Calculated properties

Task: estimate the HSE06 hybrid DFT result for Ba(Hf)–V(O) in monoclinic HfO2 (charge -3, spin 1/2, on the O site with 3 Hf at a mean 2.08 Å, about C1 symmetry, nucleus: Ba with 7 O at 2.39 to 3.08 Å, part of the defect, 3.39 Å from the atom with the most spin) (remark: the isotropic part lacks core polarization).
Answer: principal ¹³⁷Ba hyperfine value (smallest in size) -9.61 MHz, principal ¹³⁷Ba hyperfine value (middle in size) 11.2 MHz and principal ¹³⁷Ba hyperfine value (largest in size) -15.4 MHz

Task: estimate the HSE06 ΔSCF on r2SCAN+rVV10 geometries result for a Sb atom (in C2H7NOSb; bonded to O and N, and to O of the surface) of the adsorbed product of the step O-Sb(NMe2)2* + H2O → O-Sb(NMe2)(OH)* + HNMe2 (earlier: Sb(NMe2)3 binds at O-H and loses NMe2 as HNMe2) on (101)-oriented α-cristobalite SiO2 with a single-silanol surface concentration of 4.9 × 10¹⁴ cm⁻² (coverage = 0.61/nm2) (remark: not checked against measurements; the product may have lower forms; less sure, as electrons probably drifted into a level that the hole pulls down).
Answer: core-level Sb 3d5/2 binding-energy shift (relative to Sb bonded to 3 N in gaseous Sb(NMe2)3) 1.89 eV